Computed values

Compound; Symmetry; Case; Theory; Remark; Result
Cd₆SrZn₄; #187; -; hybrid DFT (HSE06); -; V/N 21.6 Å³ per atom
TaW₃(100) slab; #71; 9.5 Å thick film; HISS+SOC; -; mean density of states in a window of roughly ±0.2 eV centred on E_F 0.426 states/eV per atom
Zr2AgAuZn4; Amm2; -; DFT (PBEsol); -; V/N 16.6 Å³ per atom
SrTiF₆ (strontium hexafluorotitanate); #225; In(Ti) defect, substituted fraction x = 1/4; DFT (PBEsol); -; "total spin magnetic moment of the cell 0.993 μB; maximum spin magnetic moment on a single atom 0.089 μB"
Co₃RhRu₃; #160; -; PET-OMat-S (machine-learned potential); -; lowest ω_opt(Γ) (< 0 if imaginary) 65.81 cm⁻¹
PbCdBr2I2; C2/m; sheet, 3 layers; r2SCAN+D3(BJ); -; "mean nearest-neighbor separation 2.923 angstrom; vertical height h between the lowest and highest atoms 16.93 angstrom; mean interlayer d-spacing 6.661 angstrom"
ordered Mg₀.₅Cd₀.₅S₀.₅Se₀.₅(100) slab; #31; 8.3 Å thick film; DFT (PBEsol); -; surface formation energy 0.42 J/m2
ScZrCoSi2; C2/m; neutral Co-on-Zr antisite, 30-atom cell, from the pure elements; optB88-vdW; doubtful: it includes the strain energy of another functional's geometry; formation enthalpy 2.74 eV